- gas-phase protolysis TaH3Cp2 + CH3C(O)OH → TaH2(CH3C(O)O)Cp2 + H2: ωB97X-D3(BJ) Ta-O distance (new bond in the first product) 2.15 Å, Ta-O Mayer bond order (new bond in the first product) 0.76, Hirshfeld charge on the Ta in the first product 0.41 e, H-H distance (new bond in the second product) 0.76 Å, H-H Mayer bond order (new bond in the second product) 1.00
- the product complex of the gas-phase protolysis Ta(CH3O)5 + HCOOH → Ta(CH3O)4(HCOO) + CH3OH, singlet: ωB97X-D3(BJ) Ta-O distance (bond that the reaction breaks) 2.25 Å, Ta-O Mayer bond order (bond that the reaction breaks) 0.40, H-O distance (bond that the reaction breaks) 1.56 Å, H-O Mayer bond order (bond that the reaction breaks) 0.21, Ta-O distance (bond that the reaction forms) 2.13 Å, Ta-O Mayer bond order (bond that the reaction forms) 0.59